{"formula": "ScFe6Ge4", "sg": "R-3m", "case": "Sb substituting for Ge (10-fold site), 1 in 16", "xc": "GGA-PBEsol", "remark": "not the ground state", "DOS within ~0.4 eV of E_F [states/eV per atom]": 1.014, "spin polarisation in the vicinity of the Fermi level [%]": -38.66, "total magnetization of the cell [μB]": 39.17, "maximum local spin moment [μB]": 1.808}
{"formula": "Ba2MgAu(11-20) slab", "sg": "R3m, No. 160", "case": "9.5 Å slab", "xc": "vdW-DF-C09", "DOS within ~0.2 eV of E_F [states/eV per atom]": 0.695}
{"formula": "Ru2Co3Ni", "sg": "P3m1", "case": "(11-20) surface, 7.8 Å film", "xc": "HSE06 hybrid DFT", "remark": "doubtful: the cells may be in different spin or electronic states, so their differences needn't come from the stated change", "DOS within ~0.2 eV of E_F [states/eV per atom]": 0.382, "spin polarisation in the vicinity of the Fermi level [%]": 4.73}
{"formula": "Ta4Rh(110) slab", "sg": "I4/m, No. 87", "case": "10.1 Å slab", "xc": "DFT-LDA", "remark": "doubtful: it includes the strain energy of another functional's geometry", "surface energy γ [J/m^2]": 3.97}
{"formula": "Sn4S3SeTe4", "sg": "P3m1, No. 156", "case": "vanadium replacing Sn (site 1 of 4), 1 of 12 replaced", "xc": "HSE06+D3(BJ)", "DOS within ~0.4 eV of E_F [states/eV per atom]": 0.205}
{"formula": "Co3Ga3Ge", "sg": "R-3m", "case": "neutral Co-on-Ga antisite, 28-atom cell, from the pure elements", "xc": "SevenNet-0 (machine-learned potential)", "ΔE_f [eV]": 0.58}
{"formula": "TiN (titanium nitride)", "sg": "P-62m, No. 189", "xc": "GGA-PBEsol", "DOS within ~0.4 eV of E_F [states/eV per atom]": 0.673}
{"formula": "NbPt2", "case": "(110) slab, around 10 angstroms thick, outermost niobium swapped out for hafnium", "xc": "GGA-PBEsol", "DOS within ~0.2 eV of E_F [states/eV per atom]": 0.512}
{"formula": "Sc3ZnO", "sg": "Pm-3m, No. 221", "case": "neutral O monovacancy (VO), 40-atom supercell, referenced to the pure elements", "xc": "GGA-PBEsol", "ΔE_f [eV]": 7.19}
{"formula": "InSbO3(11-20) slab", "sg": "R3m, No. 160", "case": "8.9 Å slab", "xc": "MACE-MPA-0 (machine-learned potential)", "surface energy γ [J/m^2]": 0.71}
{"formula": "Na2MoCl6", "sg": "P-31m, No. 162", "experimental value": "Na2MoCl6 (phase not stated): formation enthalpy = -1376 kJ/mol (single crystal, 298 K)", "xc": "DFT-LDA", "remark": "doubtful: it includes the strain energy of another functional's geometry", "formation energy [eV per atom]": -1.64}
{"formula": "Ti2Se(100) slab", "sg": "C2/m, No. 12", "case": "6.9 Å slab", "xc": "mBEEF", "calculated E_gap [eV]": 0.00}
{"formula": "Zn3AsBr2I", "sg": "Pm, No. 6", "case": "neutral native I interstitial (I_{i}), 28-atom supercell, referenced to the pure elements", "xc": "HSE06 hybrid DFT", "remark": "doubtful: it includes the strain energy of another functional's geometry", "ΔE_f [eV]": 1.66}
{"formula": "Mg3Hg2Se5", "sg": "I-4m2", "case": "P substituting for Se (next to 4 Hg), 1 in 25", "xc": "DFT-LDA", "calculated maximum gap around the Fermi energy [eV]": 0.494, "calculated energy gap between occupied and unoccupied states [eV]": 0.000}
{"formula": "A15 Mo3Sn", "sg": "Pm-3n, No. 223", "xc": "DFT-LDA", "DOS within ~0.4 eV of E_F [states/eV per atom]": 0.582}
{"formula": "Fr4Mg2SeS3", "sg": "Cm, No. 8", "xc": "HSE06 hybrid DFT", "enthalpy of mixing ΔH_mix from the Ibam end members Fr2MgS2 and Fr2MgSe2 [meV atom⁻¹]": 1.091}
{"formula": "CaO4Cl2", "case": "neutral Ca monovacancy (VCa) in a sheet, 28-site supercell", "xc": "r2SCAN meta-GGA", "electron work function [eV]": 4.78}
{"formula": "Zr4V8W4C5N3", "sg": "Fmm2, No. 42", "xc": "r²SCAN+SOC", "remark": "doubtful: it includes the strain energy of another functional's geometry", "enthalpy of mixing ΔH_mix from the Pmma end members ZrV2WN2 and ZrV2WC2 [meV atom⁻¹]": 18.83}
{"formula": "CuAgGeS3", "sg": "P1, No. 1", "xc": "LDA+U", "remark": "doubtful: it includes the strain energy of another functional's geometry", "enthalpy of mixing ΔH_mix from the Cc end members Cu2GeS3 and Ag2GeS3 [meV atom⁻¹]": 4.226}
{"formula": "La2RhAs2(11-20) slab", "sg": "P6_3/mmc, No. 194", "case": "4.2 Å slab", "xc": "r²SCAN+rVV10", "electron work function [eV]": 3.66}
{"formula": "Sr3Al2Hf3O12", "sg": "R3", "case": "neutral Hf-on-Al antisite (site 2 of 2), 40-atom cell, from the pure elements", "xc": "HSE06 hybrid DFT", "remark": "doubtful: it includes the strain energy of another functional's geometry", "ΔE_f [eV]": 0.87}
{"formula": "D019 WIr3", "sg": "P6_3/mmc, No. 194", "xc": "DFT-LDA", "DOS within ~0.4 eV of E_F [states/eV per atom]": 0.579}
{"formula": "RhSbS3", "sg": "P21/m", "case": "sheet, 1 layer", "xc": "HISS", "CBM depth below vacuum [eV]": 4.41}
{"formula": "Ti4TaN4", "sg": "I4/m, No. 87", "case": "Hf replacing Ti (HfTi), 1 of 16 replaced", "xc": "GGA-PBEsol", "DOS within ~0.4 eV of E_F [states/eV per atom]": 0.420}